{"compound": "rearranged form of α-cristobalite SiO2(101) with NH2, after adsorbing 3.7 HCl per nm²", "system": "removal of one surface atom as H2O(g), 1.63 nm² cell", "method": "rev-vdW-DF2//r²SCAN+rVV10", "remark": "not checked against measurements; an upper bound; the surface is metastable, as it has a lower form", "removal energy at the easiest site found, with any ligands taken from the surface [eV]": 5.02}
{"compound": "beta-Ga2O3", "space_group": "C2/m", "system": "Ge(Ga)-F(O) complex, charge 0, on the O site with 3 Ga at 1.84 to 1.94 Å and the Ga site with 4 O at 1.84 to 1.87 Å, atom: Ge with 3 O at 1.84 to 1.91 Å and 1 Ga at 2.60 Å, part of the defect", "method": "PBEsol ΔSCF on r²SCAN geometries", "remark": "such values missed their lab check", "Ge 2p binding energy minus that of germanium substituting for gallium in charge state +1 [eV]": -1.72}
{"compound": "amorphous gallium-zinc oxide (1:1 Ga:Zn)", "system": "Zn atom (bonded to 4 O; 3.61 Å from the defect) at an O vacancy (charge 0; the missing O was bonded to 1 Ga and 2 Zn; nearest metals Ga at 1.5 Å, Zn at 1.6 Å, Zn at 1.7 Å, Zn at 3.5 Å and Zn at 3.6 Å)", "method": "DFT-r2SCAN", "remark": "not checked against measurements; a learned potential made the glass; with the core hole its sign may differ", "Zn 1s binding energy shift in the initial-state approximation, relative to the Zn mean in the pristine film [eV]": 0.07, "initial-state ΔBE(Zn 1s) vs. the same atom without the defect [eV]": 0.01}
{"compound": "4H-SiC", "system": "defect pair of vanadium replacing silicon and scandium replacing silicon, 4H polytype, charge -1, spin 1/2, on the quasi-cubic site of Si and the quasi-cubic site of Si, about C1 symmetry, nucleus: Si with 4 C at 1.86 to 1.89 Å, 3.07 Å from the atom with the most spin, mean of 2 alike", "method": "DD-PBE0 on HSE06 geometries", "spin density integrated over the atom's Voronoi cell [electrons]": 0.008}
{"compound": "am-HfO2 with a surface OH concentration of 6.7 per nm²", "system": "C atom (in a molecule with no bond to the surface; bonded to 3 H and C; one of 2 alike) of intact adsorbed 3-hexyne, at a coverage of 0.84/nm²", "method": "PBEsol ΔSCF on r²SCAN+rVV10 geometries", "remark": "its lab check passed, but had no case like this; one small patch, and a learned potential made the glass", "binding energy Eb of the carbon 1s level with respect to the vacuum level of the surface without adsorbates (calibrated to one measured line) [eV]": 289.41}
{"compound": "Ca-doped monoclinic HfO2 (P21/c) with 3.12% of cation sites doped, charge-compensating O vacancies on 1.56% of O sites and uncompensated O vacancies on a further 3.12%", "system": "fully relaxed Hf31CaO61 supercell, one special quasi-random structure", "method": "DFT-PBEsol", "remark": "not checked against measurements; a structure wasn't relaxed in its final electronic state; sensitive to the k-mesh or electronic state", "energy difference from the polar Pca2_1 phase, E − E(Pca2_1) [meV per formula unit]": -46.9}
{"compound": "gas-phase reaction MoO2(CH3O)Br + CH3OH → MoO2(CH3O)2 + HBr", "method": "ωB97M-V//ωB97X-D3(BJ)", "remark": "this method missed its lab check on activation energies", "Δ‡H at 298 K (singlet PES, referenced to separated reactants) [kJ mol⁻¹]": 24.4}
{"compound": "bare ruthenium (0001) substrate", "system": "gain peak (mostly the C-H stretch of CH3 bonded to N; the highest in wavenumber of 3 such) in the infrared difference spectrum (after less before, reacting groups only, field normal to the surface, 20 cm-1 line width) of the step SiMe3* → SiMe2* + Me* (earlier: SiMe3(NMe2) dissociates at its bond to NMe2), simulation cell of 1.0 nm²", "method": "r²SCAN+rVV10", "remark": "such values missed their lab check in r2SCAN+rVV10; the product may have lower forms", "ω_harm [cm-1]": 2985}
{"compound": "Ca-Hf co-doped h-BN-like AlN (8.33% Ca, 8.33% Hf of cation sites), constrained to be planar", "system": "epitaxially strained to the (0001) plane of the wurtzite phase at 0% biaxial strain, single Al40Ca4Hf4N48 SQS", "method": "HSE06 on r²SCAN+rVV10 geometries", "remark": "not checked against measurements", "energy relative to the wurtzite film [meV per formula unit]": 363.0}
{"compound": "CH3 substituting for Te in freestanding monolayer 2H-MoTe2", "method": "DFT-HSE06", "remark": "the same atoms are lower as another defect; a lower bound, as the guest's own compounds aren't counted; not checked against measurements", "formation energy of the defect in its neutral state, Mo-rich, with C from graphite and H from H2 gas [eV]": 1.75, "formation energy of the defect in its neutral state, Te-rich, with C from graphite and H from H2 gas [eV]": 2.25}
{"compound": "V_O with added N near the a-HfO2/a-InGa3Zn2O8 interface", "system": "0.2 Å deep in a-HfO2, measured from interface 1", "method": "TASK", "remark": "one site in one model; shallow levels aren't counted; includes a wider rearrangement of the stack; a more oxidized form may be more stable", "equilibrium charge state for EF = E_VBM of a-InGa3Zn2O8 [e]": 5}
{"compound": "tetragonal rutile SnO2", "system": "Re on Sn's site, charge +2, spin 1/2, about D2h symmetry, nucleus: Re with 6 O at 1.89 to 1.94 Å, part of the defect and with the most spin", "method": "DD-PBE0 on HSE06 geometries", "spin density integrated over the atom's Voronoi cell [electrons]": 0.765}
{"compound": "amorphous indium-gallium oxide (2:1 In:Ga)", "system": "O atom (bonded to 2 In and 1 Ga; to 3 In and 1 Ga without the defect; 2.47 Å from the defect) at an O vacancy with one H 4.1 Å away (charge -1; as H on metal; the missing O was bonded to 1 In and 2 Ga; the metals nearest to the vacant site are In at 1.6 Å, In at 1.6 Å, In at 2.9 Å, In at 3.2 Å and Ga at 3.5 Å)", "method": "DFT-r2SCAN", "remark": "not checked against measurements; a learned potential made the glass; metals trap two of the electrons, and in HSE06 such forms are almost never as stable as charge +1; without the cell's charged background, about 0.2 eV higher per unit of positive charge; with the core hole its sign may differ", "O 1s binding energy shift in the initial-state approximation, relative to the O mean in the pristine film [eV]": -0.55, "initial-state ΔBE(O 1s) vs. the same atom without the defect [eV]": -0.50}
{"compound": "freestanding (101)-oriented tetragonal ZrO2 (P42/nmc) thin film with a thickness of 6 cation layers", "system": "indices based on a 3.6 × 3.6 × 5.2 Å unit cell, no adsorbates, 1 Ba_Zr + 1 V_O per 45 Å² cell, dopants at the slab center", "method": "r²SCAN+rVV10", "remark": "not checked against measurements; includes the doped film's leaving its phase; the k-mesh can miss a band edge", "ionization energy of the surface with the higher vacuum level [eV]": 7.20, "IP (surface with the lower vacuum level) [eV]": 6.75, "EA (higher-vacuum-level surface) [eV]": 3.12, "electron affinity of the surface with the lower vacuum level [eV]": 2.67, "theoretical E_gap (counting any surface states) [eV]": 4.1}
{"compound": "clean NiAl(110) surface after uptake of 4.3 N atoms/nm²", "system": "cell area 0.92 nm²", "method": "r²SCAN+rVV10", "remark": "a rebuilt layer, which a real surface needn't reach; from a provisional projection", "⟨ICOHP⟩ of intact Al–Ni backbonds, after modification, surface Al with 1 added N [eV]": -1.44}
{"compound": "pristine GaN (10-10) facet", "system": "surface Ga atom (bonded to 3 N, and to F of the adsorbate; 0.1 Å below the adsorbate-free surface's top heavy atom; one of 2 alike) beside the adsorbed product of the step WF6 → WF5* + F*, at a coverage of 1.01/nm²", "method": "PBEsol ΔSCF on r²SCAN+rVV10 geometries", "remark": "its lab check passed, but had no case like this; its calibration, in a metal, may not carry over; the product may have lower forms", "binding energy Eb of the gallium 2p3/2 level with respect to the vacuum level of the surface without adsorbates (calibrated to one measured line) [eV]": 1121.96}